{"compound": "ZnIn₆SnN₈", "space_group": "No. 111", "method": "PET-OMat-S (machine-learned potential)", "bulk modulus B0 [GPa]": 119}
{"compound": "Cd5MgS4Se2", "space_group": "P-3m1", "method": "PET-OMAD-S (machine-learned potential)", "bulk modulus B0 [GPa]": 74}
{"compound": "TaW₃N₄", "space_group": "No. 38", "method": "PET-OMAD-S (machine-learned potential)", "bulk modulus B0 [GPa]": 351}
{"compound": "Cd₄SSe₂Te", "space_group": "No. 156", "method": "PET-OMat-S (machine-learned potential)", "bulk modulus B0 [GPa]": 43}
{"compound": "CaZn₃In", "space_group": "No. 107", "method": "DFT (PBEsol)", "bulk modulus B0 [GPa]": 57}
{"compound": "Mg₃HgSSe₃", "space_group": "No. 38", "method": "DFT (PBEsol)", "bulk modulus B0 [GPa]": 50}
{"compound": "CsRbSc2O4", "space_group": "P-6m2", "method": "MACE-MPA-0 (machine-learned potential)", "bulk modulus B0 [GPa]": 95}
{"compound": "ScInSSe", "space_group": "No. 160", "method": "DFT (PBEsol)", "bulk modulus B0 [GPa]": 45}
{"compound": "Mg₂Cd₄S₃Se₃", "space_group": "No. 10", "method": "SevenNet-0 (machine-learned potential)", "bulk modulus B0 [GPa]": 65}
{"compound": "In₄AlP₂Sb₃", "space_group": "No. 160", "method": "BEEF-vdW", "bulk modulus B0 [GPa]": 43}
{"compound": "Rb₂Ra₂S₃", "space_group": "No. 12", "method": "DFT (PBEsol)", "bulk modulus B0 [GPa]": 21}
{"compound": "CaZn2Ga3", "space_group": "P6/mmm", "method": "hybrid DFT (HSE06)", "bulk modulus B0 [GPa]": 55}
{"compound": "GaAl₂AsBi₂", "space_group": "No. 156", "method": "PET-OMat-S (machine-learned potential)", "bulk modulus B0 [GPa]": 42}
{"compound": "Li₂CaBr₄", "space_group": "No. 12", "method": "DFT (PBEsol)", "bulk modulus B0 [GPa]": 12}
{"compound": "Sc₃RhIn₂", "space_group": "No. 123", "method": "DFT (PBEsol)", "bulk modulus B0 [GPa]": 89}
{"compound": "CoRhSi₄", "space_group": "No. 123", "method": "DFT (PBEsol)", "bulk modulus B0 [GPa]": 177}